Calculated properties

1. amorphous SiO2 with 4.1 OH per nm², reaction acetone → C3H6O* (in which the surface's O-Si bond parts), 1.45 nm² cell, gas at 10 Pa: transition-state theory on optB88-vdW//r²SCAN+rVV10 (remark: r2SCAN+rVV10 missed its lab check on sticking probabilities; one patch of a glass that a learned potential made; the slab has a lower form; with estimated vibrations) Arrhenius activation energy for reaction from the adsorbed state (250 °C) 2.07 eV, log10(k/s⁻¹) from the adsorbed state at 250 °C -8.7, log k$_b$ (base 10, backward reaction, s⁻¹) at 250 °C -6.5, decadic logarithm of the reaction probability per incident molecule at 250 °C -14.7